Calculated properties

Within DFT-HSE06, a nearest-neighbor Ca(Hf)–N(O) pair in m-hafnium oxide (in its lowest form at each charge) (remark: the supercell may bias an open shell's anisotropy; not checked against measurements) is found to have a lowest principal value of the elastic dipole (positive if it expands the crystal) (charge +1, Fermi level at the valence band top) of 9.3 eV, a middle principal value of the elastic dipole (positive if it expands the crystal) (charge +1, Fermi level at the valence band top) of 14.5 eV and a highest principal value of the elastic dipole (positive if it expands the crystal) (charge +1, Fermi level at the valence band top) of 18.3 eV.
The band of the bend of OH bonded to Ru and Si (one mode per cell) at the reacting site before the step O-Ru(C5H5)* + H2O → O-Ru(OH)* + CpH (earlier: RuCp2 binds at O-H and loses Cp as CpH) on (101)-oriented alpha-cristobalite SiO2 with 4.9 Q3 Si-OH surface sites per nm² (1.6 nm² cell) was studied in r2SCAN+rVV10, where its share of the named motion in the band equals 71 %.